- gas-phase reaction HfI4 + SiCl(OSiH3)3 → HfClI3 + SiI(OSiH3)3, second reactant: a molecular model of a chloride; surface modeled: silica: ωB97X-D3(BJ) entropy of reaction at 298 K and 1 bar 11.0 J/(mol K)
- amorphous InGaZnO4 (a-InGaZnO4), Ga atom (bonded to 4 O; 2.92 Å from the defect) at an O vacancy (charge +2; the missing O was bonded to 2 Ga and 1 Zn; nearest metals Zn at 2.1 Å, Ga at 2.4 Å, Zn at 2.9 Å, Ga at 2.9 Å and In at 3.1 Å): r2SCAN (remark: not checked against measurements; a learned potential made the glass; without the cell's charged background, about 0.2 eV higher per unit of positive charge; with the core hole its sign may differ) initial-state chemical shift of the Ga 1s binding energy from its mean in the defect-free film 0.35 eV, change in the atom's initial-state Ga 1s binding energy on introducing the defect 0.45 eV
- monoclinic gallium(III) oxide, complex of hydrogen in an interstitial position and a substitutional iron impurity at the gallium site, 6-fold O-coordinated Ga site, mean distance 2.00 Å, total magnetic moment 5 μB for q = +1 and 4 μB for q = 0, metastable configuration for q = +1: HISS (remark: the host also self-traps holes; such values missed their lab check) full width at half maximum of the emission band at 0 K for hole capture at charge 0 0.56 eV
- amorphous ternary oxide containing indium and zinc in a mole ratio of 1 to 2, Zn atom (bonded to 4 O; 3.03 Å from the defect) at an O vacancy holding two H (charge 0; as two H on metals; the missing O was bonded to 2 In and 2 Zn; nearest metals In at 2.1 Å, Zn at 2.2 Å, Zn at 2.4 Å, In at 2.8 Å and Zn at 3.0 Å): r2SCAN (remark: such values missed their lab check; a learned potential made the glass; includes a lasting rearrangement of the glass) zinc-67 quadrupolar coupling C_Q 31.6 MHz, electric-field-gradient (EFG) asymmetry η 0.72
- clean α-Fe2O3(01-12) surface, reaction Fe(HCOO)2* + HCOOH(g) → Fe(HCOO)3* + H* (on O) at a top Fe atom (originally bonded to 5 O), cell area 1.35 nm²: rev-vdW-DF2//r2SCAN+rVV10 (remark: not checked against measurements; a state may be metastable; the last uptake includes an O atom's return to its site) energy change on ligand uptake -1.02 eV
- clean (100) surface of TiN, Se atom (bonded to 2 H, and to Ti of the surface) of intact adsorbed H2Se, areal coverage of 0.86 per square nanometer: r2SCAN on r2SCAN+rVV10 geometries initial-state Bader charge of Se (no core hole) 0.12 e, Bader charge of Se with the core hole (hole charge included) 0.02 e, adsorbate Bader electron gain in the core-hole state (overstates charge transfer) 0.94
- gaseous AlMe2(NEt2), name: (diethylamido)dimethylaluminium: binary-encounter-Bethe (BEB) theory on Hartree-Fock orbitals with an ωB97M-V threshold (remark: this method missed its lab check) peak electron-impact total ionization cross section (TICS) 22.0 Å²
- 4H-silicon carbide, complex of a substitutional germanium impurity at the silicon site and a substitutional boron impurity at the silicon site, 4H polytype, charge 0, spin 1/2, on the hexagonal site of Si and the hexagonal site of Si, about C1 symmetry, nucleus: C with 4 Si at 1.89 to 1.90 Å, 2.96 Å from the atom with the most spin: HSE06 ¹³C Fermi contact term a 12.9 MHz, dipolar ¹³C hyperfine coupling constant T (A∥ = a_iso + 2T) 6.25 MHz, net spin within the atom's Voronoi cell 0.055 electrons, local s-channel spin population (PAW-sphere projection) 0.003 electrons, p-orbital spin population in the atom's PAW sphere 0.033 electrons
- zinc-blende GaAs (F-43m), As on Ga's site next to a vacancy of Ga, charge 0, spin 1/2, about C1 symmetry, nucleus: As with 3 Ga at 2.41 to 2.45 Å, 3.67 Å from the atom with the most spin: HSE06 (remark: probably depends on the cell's size; the isotropic part lacks core polarization; in a test radical the isotropic part was over 25% off the all-electron value) isotropic part of the ⁷⁵As hyperfine interaction 106 MHz, b(⁷⁵As) (anisotropic hf term, A∥ = a + 2b) 16.0 MHz
- zircon (ZrSiO4), hydrogen in an interstitial position, M_tot = 0 μ_B at q = +1, M_tot = 1 μ_B at q = 0: DD-r2SCAN (remark: one charge is never the lowest (negative U); such values missed their lab check) full width at half maximum of the emission band at 0 K for hole capture at charge 0 0.59 eV
- gaseous ZrEt4, name: tetraethylzirconium: binary-encounter-Bethe (BEB) theory on G0W0 levels//ωB97X-D3(BJ) (remark: not checked against measurements) total ionisation cross section σ_ion for 70 eV electrons 31.4 Å², total ionisation cross section σ_ion for 100 eV electrons 30.1 Å², total ionisation cross section σ_ion for 200 eV electrons 23.3 Å², total ionisation cross section σ_ion for 500 eV electrons 13.4 Å², total ionisation cross section σ_ion for 1000 eV electrons 8.08 Å²
- β-silicon nitride (P6_3/m, #176), complex of a substitutional titanium impurity at the silicon site and a substitutional magnesium impurity at the silicon site, energetically preferred configuration in each charge state: HSE06 (remark: the supercell may bias an open shell's anisotropy; its two charges lie on unlike sites or axes; not checked against measurements) CTL (0/-1) referenced to the valence band edge, cell volume changed hydrostatically by -1.5% 1.180 eV, CTL (0/-1) referenced to the valence band edge, cell volume changed hydrostatically by +1.5% 1.013 eV, thermodynamic transition level ε(0/-1) relative to the valence band maximum under -2% biaxial strain in the (001) plane 0.854 eV, thermodynamic transition level ε(0/-1) relative to the valence band maximum under +2% biaxial strain in the (001) plane 1.381 eV, ε(0/-1) − E_VBM for the lowest-energy orientation under [100] uniaxial stress at -1% strain 1.091 eV, ε(0/-1) − E_VBM for the lowest-energy orientation under [100] uniaxial stress at +1% strain 1.204 eV